DFT results

r²SCAN+U gives CuCr2F8 (copper chromium fluoride) in #14 a formation energy of -2.69 eV atom⁻¹. r2SCAN predicts that NaCrH4 (sodium chromium hydride) in #15 has a formation energy of -0.10 eV atom⁻¹. r²SCAN+U gives Sr2NiCoO6 (strontium nickel cobalt oxide) in #139 a formation energy of -1.80 eV atom⁻¹. r²SCAN+U predicts that MnVO4 in C2/m has a formation energy of -2.19 eV atom⁻¹. r2SCAN predicts that ZnOs2O6 in P42/mnm (no spin) has a formation energy of -1.22 eV atom⁻¹. r2SCAN predicts that BiRuF6 (bismuth ruthenium fluoride) in #148 has a formation energy of -2.16 eV atom⁻¹. PBE gives TbHO in #62 a formation energy of -2.22 eV atom⁻¹. HSE06 gives Ba2MgBiSb (barium magnesium bismuth antimonide) in #26 a formation energy of -0.97 eV atom⁻¹.